Within r2SCAN, Sc2ReSi2 (P4/mbm) is found to have a density of states at the Fermi level of 0.39 per eV per atom.

Mg4Ni7Ge6 (Im-3m) was studied in r2SCAN, where its bulk elastic modulus equals 121 GPa.

Within r2SCAN, Er3Rh3Ga8 (Immm) is found to have an enthalpy of formation of -0.78 eV atom⁻¹.

YRhSbO (P4/nmm) was studied in r2SCAN, where its DOS at EF with SOC equals 0.43 per eV per atom.